Simulation summary

According to r²SCAN+rVV10, RbTh2Se6 in Immm has a λ at the reflectance dip of 440 nm and a dip reflectance of 22 %. At the r²SCAN level, hexagonal Sc2HfGa6 in P6/mmm shows a λ at the reflectance dip of 610 nm and a dip reflectance of 51 %. According to r²SCAN, Sr2Au4In2Ga in I4/mmm has a λ at the reflectance dip of 440 nm and a dip reflectance of 57 %. According to r²SCAN, tetragonal LaIrSiN in P4/nmm has a λ at the reflectance dip of 570 nm and a dip reflectance of 29 %. At the r²SCAN+rVV10 level, TaTe2 in Pnma shows a λ at the reflectance dip of 520 nm and a dip reflectance of 32 %. According to r²SCAN, cubic PdCuZnIn in F-43m has a λ at the reflectance dip of 560 nm and a dip reflectance of 31 %. At the r²SCAN level, orthorhombic YZn5Ga2 in Immm shows a λ at the reflectance dip of 580 nm and a dip reflectance of 58 %. According to r²SCAN, tetragonal SrPd2PtAs in P4/nmm has a λ at the reflectance dip of 460 nm and a dip reflectance of 43 %. At the r²SCAN level, monoclinic ScHfZr2As4 in P2/m shows a λ at the reflectance dip of 650 nm and a dip reflectance of 35 %. According to r²SCAN+rVV10, rhombohedral SbAsP2 in R3m has a λ at the reflectance dip of 720 nm and a dip reflectance of 48 %. At the r²SCAN level, tetragonal La6Rh4Pd in I-42m shows a λ at the reflectance dip of 440 nm and a dip reflectance of 51 %. At the r²SCAN level, cubic ZrCo4Al in F-43m shows a λ at the reflectance dip of 460 nm and a dip reflectance of 52 %. According to r²SCAN, tetragonal La2Pd4InGe3 in P-4m2 has a λ at the reflectance dip of 420 nm and a dip reflectance of 35 %. At the r²SCAN level, orthorhombic HfZrGa in Fmmm shows a λ at the reflectance dip of 540 nm and a dip reflectance of 44 %. At the r²SCAN level, CaRu6P4 in P-6m2 shows a λ at the reflectance dip of 480 nm and a dip reflectance of 44 %. According to r²SCAN, Mn3InC in Pm-3m has a λ at the reflectance dip of 420 nm and a dip reflectance of 41 %. According to r²SCAN, YIrAl2 in Cmcm has a λ at the reflectance dip of 440 nm and a dip reflectance of 44 %. According to r²SCAN, LaVSi in P4/nmm has a λ at the reflectance dip of 500 nm and a dip reflectance of 44 %. At the r²SCAN level, monoclinic SrAuZn in C2/m shows a λ at the reflectance dip of 630 nm and a dip reflectance of 54 %. At the r²SCAN level, orthorhombic Sc5ZrIr6 in Immm shows a λ at the reflectance dip of 420 nm and a dip reflectance of 32 %. At the r²SCAN level, trigonal Zr2Se3 in P-31c shows a λ at the reflectance dip of 580 nm and a dip reflectance of 22 %. At the r²SCAN level, tetragonal CaIrSb2 in P4/nmm shows a λ at the reflectance dip of 400 nm and a dip reflectance of 39 %. According to r²SCAN, orthorhombic V5W3 in Cmmm has a λ at the reflectance dip of 400 nm and a dip reflectance of 50 %. According to r²SCAN, hexagonal SrRhAl9 in P6_3/mmc has a λ at the reflectance dip of 540 nm and a dip reflectance of 63 %.